Calculated properties

compound	system	functional	remark	result
a-Ta₂O₅ (4.7 OH/nm²)	reaction O-[C5H13O2Si]* + MoO2Cl2 → O-MoOCl2(O[C5H13O2Si])* at a full inhibitor layer of trimethoxy(propyl)silane (bound by Si(nPr)(OMe)3 + H* → SiC5H13O2* + CH4O; 1.6 per nm²), 1.27 nm² supercell	HSE06-D3(BJ)//r²SCAN+rVV10	not checked against measurements; one patch of a glass that a learned potential made; the slab has a lower form	ETS relative to the separated reactants 0.40 eV; activation barrier from the adsorbed state 1.49 eV; final-state energy with products adsorbed, relative to reactants at infinite separation -0.87 eV
a-SiO₂ (4.1 OH/nm²)	reaction O-H* + MoCl5 → O-MoCl4* + HCl at a full inhibitor layer of CF3COOH (bound by CF3COOH + OH* → C2O2F3* + H2O; 3.4 per nm²), 1.45 nm² supercell	HSE06-D3(BJ)//r²SCAN+rVV10	not checked against measurements; a higher saddle may lie on the way; one patch of a glass that a learned potential made; the slab has a lower form	ETS relative to the separated reactants 2.07 eV; activation barrier from the adsorbed state 2.63 eV; ΔETS = ETS(with inhibitor) − ETS(without inhibitor), best site on each surface 2.57 eV
amorphous Si₃N₄ with surface densities of 4.3 NH₂ and 4.3 NH per nm²	reaction RuO4 → RuO4* (in which the surface's Si-N bond parts) at a full inhibitor layer of pivalic acid (bound by tBuCOOH + NH2* → C5H9O2* + NH3; 3.4 per nm²), less one molecule per cell,, 1.16 nm² supercell	r²SCAN+rVV10	not checked against measurements; from a constrained structure, not a true saddle; its edge-sharing tetrahedra may be unusually reactive; one patch of a glass that a learned potential made; the slab has a lower form	ETS relative to the separated reactants 5.78 eV; activation barrier from the adsorbed state 6.53 eV; ΔETS = ETS(with inhibitor) − ETS(without inhibitor), best site on each surface 5.38 eV
clean (110) facet of W	reaction [C2H5O]* + Ru(EtCp)2 → EtCp* + [C2H5O]Ru(EtCp) (Ru(EtCp)2 = bis(ethylcyclopentadienyl)ruthenium) at a full inhibitor layer of ethanol (bound by EtOH → C2H5O* + ½ H2; 6.7 per nm²), less one molecule per cell,, 1.48 nm² supercell	r²SCAN+rVV10	not checked against measurements; an inhibitor lifts off the surface, over an unknown barrier; includes a rearrangement of the surface; the reference layer relaxed to a lower form; the top may be a constrained point on the way into the layer	ETS relative to the separated reactants 2.59 eV